{"formula": "AlMnCoO4", "sg": "P4_122", "case": "at T = 600 K", "xc": "r2SCAN+U", "ω at 50% κph accumulation [cm^-1]": 84, "ω at 90% κph accumulation [cm^-1]": 159}
{"formula": "Sr2NCl (strontium nitride chloride)", "sg": "R-3m", "xc": "r2SCAN", "average phonon frequency of the Sr atoms [cm^-1]": 131, "average phonon frequency of the N atoms [cm^-1]": 322, "average phonon frequency of the Cl atoms [cm^-1]": 142}
{"formula": "Ca3Si2O7 (tricalcium disilicate)", "sg": "P2_1/c", "case": "holes", "xc": "r2SCAN + SOC", "Seebeck coefficient at 300 K and a carrier concentration of 1e+18 cm⁻³ [μV K⁻¹]": 649, "Seebeck coefficient at 300 K and a carrier concentration of 1e+19 cm⁻³ [μV K⁻¹]": 451, "Seebeck coefficient at 300 K and a carrier concentration of 1e+20 cm⁻³ [μV K⁻¹]": 256, "Seebeck coefficient at 300 K and a carrier concentration of 1e+21 cm⁻³ [μV K⁻¹]": 79}
{"formula": "Ni3La7", "sg": "P6_3mc", "xc": "r2SCAN", "unscreened plasma frequency [eV]": 1.8, "Fermi velocity vF (rms) [×10⁶ m/s]": 0.20, "Fermi-level density of states g(EF) summed over spin [per eV per atom]": 0.90, "electron-phonon interaction constant λel-ph": 1.17, "electron-phonon coupling parameter for transport": 1.15, "energy below which phonons contribute 50% of the transport coupling constant λtr [meV]": 6.8}